DFT results

reaction Rh(acac)(cod)* → Rh(cyclo[CCH2CH2CHCHCH2CH2CH])(acac)* + H* on Rh(211) precovered with 11.2 H per nm², 1.78 nm² cell, acac: acetylacetonate, cod: 1,5-cyclooctadiene by harmonic transition-state theory on RPBE//rev-vdW-DF2 (remark: may be too fast, as any rise to the separated fragments isn't counted) => log10 of the reactive sticking coefficient at 300 °C, neglecting site blocking by the layer -18.5
monoclinic ZrO₂ (space group P2₁/c), Rh_Zr, charge 0, spin 1/2, about C1 symmetry, nucleus: O with 1 Rh at 1.97 Å and 2 Zr at 2.17 to 2.21 Å, 1.97 Å from the atom with the most spin by DFT-HSE06 => ¹⁷O A_iso -8.46 MHz, ¹⁷O anisotropic hfi parameter (A∥ − a)/2 -18.0 MHz, nuclear quadrupole coupling constant of ¹⁷O -6.08 MHz, quadrupole asymmetry parameter 0.38, integrated spin magnetization in the atom's Voronoi volume 0.102 electrons, s-projected spin magnetization within the atom's PAW sphere 0.002 electrons